| Compound | Symmetry | System | Theory | Lowest optical phonon at the zone centre (negative if imaginary) [cm⁻¹] |
|---|---|---|---|---|
| trigonal In2AlAs2Sb | P3m1 | under biaxial strain of -2.4% in the (0001) plane, other dimensions fixed | MACE-MPA-0 (machine-learned potential) | 28.18 |
| Sc2CuSiN4 | P-6m2 | - | PET-OMat-S (machine-learned potential) | 110.2 |